underdense amorphous InGaZnO4 of density 5.24 g/cm³, Ga atom (bonded to 4 O; 3.11 Å from the defect) at an O vacancy (charge 0; the missing O was bonded to 2 In and 1 Zn; nearest metals In at 1.8 Å, Zn at 2.1 Å, In at 2.5 Å, Ga at 3.1 Å and Ga at 3.6 Å) by LAK on r²SCAN geometries (remark: such values missed their lab check; a learned potential made the glass) -> quadrupole coupling C_Q of ⁷¹Ga 15.8 MHz
densified vitreous SiO2, one Ne atom, bottleneck geometry for a single cell: centre to nearest atom of the empty glass 1.93 Å, shortest guest–glass separation Ne···O 2.20 Å by r²SCAN+rVV10 (remark: not checked against measurements; the glass is a bond-switching model) -> barrier to permeation (highest point of the easiest path through the glass, relative to the free gas) 1.14 eV, barrier to diffusion (highest point of the easiest path through the glass, relative to the lowest site) 1.23 eV, zero-point correction to the barrier to permeation 0.04 eV